When the decomposition of surface-bound CH$_{3}$C(CH)CHC(CH$_{3}$)CH$_{2}$O to surface-bound CH$_{3}$C(C)CHC(CH$_{3}$)CH$_{2}$O and hydrogen adatom on Ru(10-11) is calculated with rev-vdW-DF2, the carbon-hydrogen distance in the activated complex (bond being broken) is 1.61 Å, the modulus of the imaginary harmonic frequency of the transition structure on a rigid slab is 798 cm⁻¹, the Bader charge on the adsorbate in the transition state (net) is -1.12 e and the ZPE(TS) − ZPE(reactant state) is -0.10 eV.

We ran LC-ωPBE-D3(BJ)/SMD//B3LYP-D4 on the aqueous oxidation of the Si-Si bond of SiH2(OH)-Si(SiH3)3 (a cluster model of silicon) by H2O2 (3 further explicit waters, etchant at 1 mol/L, multistep oxidation) (remark: this method missed its lab check; the change with temperature is unreliable) and found that its log10(k$_{Eyring}$/s⁻¹) per bond at 80 °C with 1 mol/L etchant is -4.7.

We ran r2SCAN with HSE06 band edges on the Ti$_{\mathrm{i}}$ defect in Si$_{2}$ON$_{2}$ in Cmc2$_{1}$ (remark: a lower state may be missing; less sure for a partly filled d or f shell; an unsure finite-size correction; the host's gap may be too narrow) and found that its (+3/+2) CTL above the VBM is 0.99 eV, its (+3/+2) CTL below the CBM is 5.63 eV, its (+2/+1) CTL above the VBM is 3.66 eV and its (+2/+1) CTL below the CBM is 2.96 eV.

When a free-standing (101) film of 8 cation layers cut from polar orthorhombic (Pca21) ZrO2 (polar axis c, at -3% biaxial strain, bare, faces named by its polarization as cut) is calculated with PBEsol on r2SCAN+rVV10 geometries (remark: not checked against measurements), the E$_{rel}$ of the parent bulk at equal strain (ref. unstrained bulk m-phase, P21/c) is 113.3 meV per cation.

When the S$_{\mathrm{N}}$ defect in α-Si$_{3}$N$_{4}$ in P31c (Wyckoff position 6c, coordinated by 3 Si at an average distance of 1.73 Å) is calculated with DD-RSH-CAM (remark: this method missed its lab check), the (+1/-1) CTL above the VBM is 4.89 eV, the (+1/-1) CTL below the CBM is 2.36 eV, the (-1/-3) CTL above the VBM is 6.05 eV and the (-1/-3) CTL below the CBM is 1.20 eV.

We ran r2SCAN+rVV10 on the reaction PCl3(g) → PCl2* + Cl* (dissociative adsorption) at the two atoms of one dimer (bare Si and bare Si) on Si(001) 2x1 (rest of the surface covered with Cl) (2.36 nm² supercell) (remark: its k-points omit Γ, so the gap may be too wide) and found that its calculated E$_{gap}$ (thin slab, incl. surface states, before reaction) is 1.16 eV, its calculated gap between the highest occupied and lowest unoccupied levels of the thin slab at the transition state (surface states included) is 1.00 eV and its calculated post-reaction bandgap of the thin slab with surface states included and the products still adsorbed is 1.83 eV.

We ran RPBE//rev-vdW-DF2 on an adlayer of SiF on Si-terminated NbSi2(10-12) (1.53 nm² cell) (remark: not checked against measurements; the surface itself rearranges; at best metastable in rev-vdW-DF2; lies above a mixture of thinner and denser layers in rev-vdW-DF2) and found that its average formation energy per adsorbate at a coverage of 12.4 nm⁻², relative to gas-phase HF, SiH$_{4}$ and H$_{2}$ is -0.68 eV.

When an antiparallel bilayer of WSi2N4 in AbBcBbA BaAcAaB stacking (registry given bottom first, anions in caps) is calculated with HSE06 on r2SCAN+rVV10 geometries (remark: not checked against measurements), the E$_{VBM}$(Γ) − E$_{vac}$ (top side) is -5.514 eV, the fraction of the VBM state localized on layer 1 from the bottom is 50 %, the fraction of the VBM state localized on layer 2 from the bottom is 50 %, the conduction band minimum at K relative to the top vacuum level is -2.824 eV, the share of the CBM partial charge density in layer 1 from the bottom is 50 % and the share of the CBM partial charge density in layer 2 from the bottom is 50 %.

We ran r²SCAN on an O atom (bonded to 1 Ga and 2 Zn; to 1 Ga and 3 Zn without the defect; 3.04 Å from the defect) at interstitial H (charge -1; as H on metal; nearest metals Zn at 1.7 Å, Zn at 2.0 Å, Zn at 2.2 Å, Zn at 3.0 Å and Ga at 3.2 Å) in Ga-Zn-O in the amorphous phase (Ga:Zn at. ratio 1:5) (remark: such values missed their lab check; a learned potential made the glass; usually not the lowest form at this charge) and found that its NQCC C_Q for ¹⁷O is 2.97 MHz and its quadrupolar asymmetry parameter η$_{Q}$ is 0.68.

We ran transition-state theory on r2SCAN+rVV10 on the reaction MoCp2H2 → MoH(C5H5)2* + H* (MoCp2H2 = bis(cyclopentadienyl)dihydridomolybdenum) at a full inhibitor layer of aniline (bound by aniline → C6H6N* + ½ H2; 2.6 per nm²) on bare Mo(110) (1.54 nm² cell, gas at 10 Pa) (remark: not checked against measurements; a spectator ligand has slipped on or left its metal; from a constrained structure, not a true saddle; the inhibitors move aside, over an unknown barrier; with estimated vibrations) and found that its log10 of the pre-exponential factor for the reaction from the adsorbed state in s⁻¹ at 250 °C is 11.6 and its log10 of the rate constant from the adsorbed state in s⁻¹ at 250 °C is -14.8.

We ran r2SCAN+rVV10 on an individual Ti atom on the (111) surface of Ir (remark: this method missed its lab check on barriers) and found that its ΔE$_{hop}$, easy direction is 0.431 eV.

When ScOsB2 in Pnma (r2SCAN structure, axes b < a < c) is calculated with r2SCAN + spin-orbit coupling, the areal ballistic conductance for transport normal to the (001) plane is 0.174 ×10¹⁵ S/m², the areal ballistic conductance for transport normal to the (100) plane is 0.184 ×10¹⁵ S/m², the areal ballistic conductance for transport normal to the (010) plane is 0.188 ×10¹⁵ S/m², the areal ballistic conductance for transport normal to the (110) plane is 0.196 ×10¹⁵ S/m², the areal ballistic conductance for transport normal to the (101) plane is 0.182 ×10¹⁵ S/m² and the areal ballistic conductance for transport normal to the (011) plane is 0.180 ×10¹⁵ S/m².